First-principles data

* GeSbTe3 (R-3), two-dimensional (2D) nanosheet, 1 layer: HISS calculated E_gap 1.39 eV
* SbSeCl (R-3m): r2SCAN+D4 calculated E_gap 1.02 eV
* Hg2Ag4SiGeS2Te6 (Cm): HSE06 hybrid DFT calculated E_gap 0.85 eV
* Rb2AsSnH (P21/m): B1WC calculated E_gap 1.12 eV
* HgCdOSe (100) surface (Pca21), 6.7 Å film: r2SCAN meta-GGA calculated E_gap 0.90 eV
* Ga2InB2N5 (P1): PBE0 calculated E_gap 3.96 eV
* AlGa2PtLa (100) surface (Imm2), 12.8 Å film: HSE06 hybrid DFT calculated E_gap 0.00 eV
* CdV2Cl6 (C2/m), two-dimensional (2D) nanosheet, 2 layers: PBEsol+DMFT (remark: not the ground state) calculated E_gap 3.03 eV
* zinc-blende beryllium sulfide (F-43m): HSE06 hybrid DFT calculated E_gap 4.08 eV [expt.: band gap = 5.5 eV]
* RhBa2 (P42/mnm): r2SCAN meta-GGA calculated E_gap 0.00 eV
* Cu2Ti3 (110) surface (I4/mmm), 8.7 Å film: HSE06 hybrid DFT calculated E_gap 0.00 eV
* ZrTi3Nb3 (P21/m), (110) surface, 7.7 Å film: vdW-DF-cx calculated E_gap 0.00 eV
* In2Y3La (110) surface (Pmc21), 9.3 Å film: r2SCAN meta-GGA calculated E_gap 0.00 eV
* Al5CuRh4 (110) surface (P4/mmm), 8.4 Å film: HISS calculated E_gap 0.00 eV
* Sc4SnSe3 (Cmmm): HSE06 hybrid DFT calculated E_gap 0.00 eV
* WNb3 (R-3m): HSE06 hybrid DFT calculated E_gap 0.00 eV